Calculated properties

bimolecular gas-phase exchange IrF6 + SiH2Cl2 → IrClF5 + SiH2ClF; ωB97X-D3(BJ); Ir-Cl distance (new bond in the first product) 2.19 Å; Ir-Cl Mayer bond order (new bond in the first product) 1.17; Hirshfeld charge on the Ir in the first product 0.78 e; Si-F distance (new bond in the second product) 1.59 Å; Si-F Mayer bond order (new bond in the second product) 1.11; Hirshfeld charge on the Si in the second product 0.44 e
gaseous IrCl2⁻, triplet, anion of: iridium dichloride; ωB97X-D3(BJ); Ir-Cl distance (center to ligand) 2.269 Å; Cl-Ir-Cl angle 180 degrees
gaseous IrCl3Br⁻, triplet, anion of: bromotrichloroiridium; ωB97X-D3(BJ); Ir-Cl distance (center to ligand) 2.272 Å; Ir-Br distance 2.402 Å; smallest Br-Ir-Cl angle 90 degrees; largest Br-Ir-Cl angle 179 degrees; smallest Cl-Ir-Cl angle 90 degrees; largest Cl-Ir-Cl angle 179 degrees
bimolecular gas-phase exchange IrCl3 + Al(CH3)3 → Ir(CH3)Cl2 + Al(CH3)2Cl; ωB97X-D3(BJ); Ir-Cl distance (reacting bond in the first reactant) 2.18 Å; Ir-Cl Mayer bond order (reacting bond in the first reactant) 1.14; Hirshfeld charge on the Ir in the first reactant 0.28 e; Al-C distance (reacting bond in the second reactant) 1.96 Å; Al-C Mayer bond order (reacting bond in the second reactant) 1.05; Hirshfeld charge on the Al in the second reactant 0.59 e
the gas-phase ligand exchange Ir(acac)(CO)2 + SiCl4 → IrCl(CO)2 + SiCl3OC(CH3)(CHC(CH3)(O)), acac: acetylacetonate; ωB97X-D3(BJ); Ir-Cl distance (new bond in the first product) 2.23 Å; Ir-Cl Mayer bond order (new bond in the first product) 0.98; Hirshfeld charge on the Ir in the first product 0.11 e; Si-O distance (new bond in the second product) 1.72 Å; Si-O Mayer bond order (new bond in the second product) 1.65; Hirshfeld charge on the Si in the second product 0.38 e
gaseous IrCl2(NH2), name: amidodichloroiridium; ωB97X-D3(BJ); Ir-Cl distance (center to ligand) 2.183 Å; Ir-N distance 1.791 Å; Cl-Ir-Cl angle 125 degrees; Cl-Ir-N angle 117 degrees
gaseous IrCl2, name: iridium dichloride; ωB97X-D3(BJ); Ir-Cl distance (center to ligand) 2.188 Å; Cl-Ir-Cl angle 180 degrees
the gas-phase ligand exchange Ir(CH2CHCH2)(CO)3 + SiH2Cl2 → IrCl(CO)3 + SiH2ClCH2CHCH2; ωB97X-D3(BJ); Ir-Cl distance (new bond in the first product) 2.33 Å; Ir-Cl Mayer bond order (new bond in the first product) 0.75; Hirshfeld charge on the Ir in the first product 0.00 e; Si-C distance (new bond in the second product) 1.87 Å; Si-C Mayer bond order (new bond in the second product) 1.05; Hirshfeld charge on the Si in the second product 0.34 e